Calculated properties

a shorted metal-ferroelectric-metal structure of Pca2_1 Hf0.5Zr0.5O2(001) with Ti-terminated TiN(111) as top and bottom electrodes (film: 8 cation layers of ordered alloy, electrodes: rock-salt TiN strained to film, model: abrupt and single-domain, P reference: cubic fluorite, top interface: 1/6 O added per outermost cation, P direction: toward top) was studied in r2SCAN+rVV10 (remark: not checked against measurements; the reference film became distorted at an interface; includes any change in the interface's reconstruction), where its energy change from the stoichiometric interface (relative to O2 at 0 K, uncorrected) equals -5.56 eV per O added.